DFT results

According to PBEsol, linnaeite (Co3S4) (-2% biaxial strain in the (001) plane) has a density of states within about 0.4 eV of the Fermi energy of 0.586 states/eV per atom, a ΔE vs. the undeformed cell of 7.738 meV atom⁻¹ and an average in-plane normal stress (+ tensile, − compressive) of -4.889 GPa.